According to PET-OMat-S (machine-learned potential), CsCl-type RuTi (+2.4% uniaxial strain along [110], other dimensions held) has an energy relative to the unstrained cell of 8.626 meV/atom and a uniaxial stress, positive in tension of 7.681 GPa.
According to MACE-MPA-0 (machine-learned potential), orthorhombic CoFeNiPd (No. 47) (-1% uniaxial strain along [100]) has an energy relative to the unstrained cell of 0.579 meV/atom and a uniaxial stress, positive in tension of -1.458 GPa.
At the WC level, CdZnO2 (P-4m2) (+4.5% shear strain between [110] and [001]) shows an energy relative to the unstrained cell of 2.997 meV/atom and a shear stress of 1.535 GPa.
At the PET-MAD-S 1.6 (machine-learned potential) level, Zr2N2S (P63/mmc) (-1.5% uniaxial strain along [1-100]) shows an energy relative to the unstrained cell of 1.608 meV/atom and a uniaxial stress, positive in tension of -2.318 GPa.
At the PET-OMat-S (machine-learned potential) level, cubic aluminum nitride (No. 216) (+0.75% uniaxial strain along [111]) shows an energy relative to the unstrained cell of 0.733 meV/atom and a uniaxial stress, positive in tension of 2.979 GPa.
At the DFT-PBE level, trigonal BeSeTeZn (No. 156) (-1.5% biaxial strain in the (0001) plane) shows an energy relative to the unstrained cell of 4.402 meV/atom and a mean in-plane stress, positive in tension of -2.011 GPa.
At the PET-OMAD-S (machine-learned potential) level, orthorhombic sodium metasilicate (Na2SiO3) (No. 36) (-1% biaxial strain in the (010) plane) shows an energy relative to the unstrained cell of 0.842 meV/atom and a mean in-plane stress, positive in tension of -1.059 GPa.
According to DFT-PBE, monoclinic GeN8Si5 (No. 6) (-0.8% uniaxial strain along [100]) has an energy relative to the unstrained cell of 0.649 meV/atom and a uniaxial stress, positive in tension of -2.235 GPa.
According to rigid-ion Morse (force field), cubic Ba2O6TiZr (No. 225) (+1% uniaxial strain along [001], other dimensions held) has an energy relative to the unstrained cell of 1.079 meV/atom and a uniaxial stress, positive in tension of 2.470 GPa.
According to DFT-PBE, GaAl2PAs2 (P3m1) (-0.5% uniaxial strain along [0001]) has an energy relative to the unstrained cell of 0.230 meV/atom and a uniaxial stress, positive in tension of -0.642 GPa.
According to DFT (r2SCAN), Sc3Ga5BAl3N12 (P31m) (-3% biaxial strain in the (10-10) plane) has an energy relative to the unstrained cell of 22.49 meV/atom and a mean in-plane stress, positive in tension of -10.42 GPa.
At the rev-vdW-DF2 level, graphite (carbon) (No. 194) (-1.6% biaxial strain in the (0001) plane) shows an energy relative to the unstrained cell of 18.36 meV/atom and a mean in-plane stress, positive in tension of -21.63 GPa.
According to DFT (r2SCAN), orthorhombic BaO6SrZr2 (No. 44) (+2.4% uniaxial strain along [001]) has an energy relative to the unstrained cell of 6.046 meV/atom and a uniaxial stress, positive in tension of 5.796 GPa.
According to rigid-ion Morse (force field), rutile germanium dioxide (+2.25% shear strain between [110] and [001]) has an energy relative to the unstrained cell of 2.511 meV/atom and a shear stress of 3.806 GPa.
At the DFT-PBEsol level, 2H-gallium arsenide (+0.75% uniaxial strain along [0001]) shows an energy relative to the unstrained cell of 0.555 meV/atom and a uniaxial stress, positive in tension of 1.044 GPa.
At the DFT (LDA) level, HgZnSeTe (R3m) (+2% uniaxial strain along [11-20]) shows an energy relative to the unstrained cell of 1.779 meV/atom and a uniaxial stress, positive in tension of 1.086 GPa.
According to PET-OMat-S (machine-learned potential), orthorhombic GeO6Si2 (No. 21) (-0.8% uniaxial strain along [001]) has an energy relative to the unstrained cell of 0.221 meV/atom and a uniaxial stress, positive in tension of -0.614 GPa.
According to DFT-PBEsol, wurtzite lithium fluoride (+2% biaxial strain in the (0001) plane, other dimensions held) has an energy relative to the unstrained cell of 1.981 meV/atom and a mean in-plane stress, positive in tension of 2.415 GPa.
According to PBE+D3(BJ), ZrPtP2Cl2 (Pm) (+1% uniaxial strain along [100], other dimensions held) has an energy relative to the unstrained cell of 0.704 meV/atom and a uniaxial stress, positive in tension of 1.205 GPa.
At the PET-OMAD-S (machine-learned potential) level, ScAl3C3 (P63/mmc) (+2.25% biaxial strain in the (0001) plane) shows an energy relative to the unstrained cell of 14.96 meV/atom and a mean in-plane stress, positive in tension of 8.822 GPa.
According to DFT-PBE, LiNbO3 (C2/m) (+1% biaxial strain in the (001) plane) has an energy relative to the unstrained cell of 1.350 meV/atom and a mean in-plane stress, positive in tension of 1.958 GPa.
At the DFT-PBE level, trigonal Al3NP2 (No. 156) (+3% biaxial strain in the (0001) plane, other dimensions held) shows an energy relative to the unstrained cell of 19.98 meV/atom and a mean in-plane stress, positive in tension of 5.885 GPa.
According to DFT-PBEsol, rhombohedral AlGa (No. 166) (-1.5% biaxial strain in the (10-10) plane) (remark: doubtful) has an energy relative to the unstrained cell of 1.142 meV/atom.
At the DFT-PBEsol level, orthorhombic zinc gallium selenide (ZnGa2Se4) (No. 40) (+0.5% biaxial strain in the (001) plane) shows an energy relative to the unstrained cell of 0.089 meV/atom and a mean in-plane stress, positive in tension of 0.316 GPa.
At the MACE-MPA-0 (machine-learned potential) level, hexagonal AsCrNi (No. 189) (-1.2% biaxial strain in the (0001) plane) shows an energy relative to the unstrained cell of 2.611 meV/atom and a mean in-plane stress, positive in tension of -2.676 GPa.
At the DFT-PBEsol level, tetragonal Al2Ru (No. 139) (+2% uniaxial strain along [100], other dimensions held) shows an energy relative to the unstrained cell of 4.693 meV/atom and a uniaxial stress, positive in tension of 5.676 GPa.
At the PET-MAD-S 1.6 (machine-learned potential) level, orthorhombic BST50 (BaSrTi2O6) (No. 25) (+0.8% uniaxial strain along [001]) shows an energy relative to the unstrained cell of 0.443 meV/atom and a uniaxial stress, positive in tension of 1.435 GPa.
At the PET-OMAD-S (machine-learned potential) level, rhombohedral magnesium germanium nitride (MgGeN2) (No. 160) (-1% biaxial strain in the (0001) plane) shows an energy relative to the unstrained cell of 2.318 meV/atom and a mean in-plane stress, positive in tension of -3.239 GPa.
According to hybrid DFT (HSE06), hexagonal C2GeSi (No. 187) (-2.25% biaxial strain in the (10-10) plane) (remark: doubtful: it includes the strain energy of another functional's geometry) has an energy relative to the unstrained cell of 10.73 meV/atom.
According to DFT-PBEsol, rhombohedral BrClK2 (No. 166) (+1.5% biaxial strain in the (0001) plane) has an energy relative to the unstrained cell of 0.581 meV/atom and a mean in-plane stress, positive in tension of 0.343 GPa.
At the DFT (r2SCAN) level, perovskite cesium cadmium fluoride (+3.6% uniaxial strain along [001], other dimensions held) shows an energy relative to the unstrained cell of 6.602 meV/atom and a uniaxial stress, positive in tension of 3.498 GPa.
According to DFT (LDA), wurtzite copper(I) iodide (+1% uniaxial strain along [0001]) has an energy relative to the unstrained cell of 0.578 meV/atom and a uniaxial stress, positive in tension of 0.713 GPa.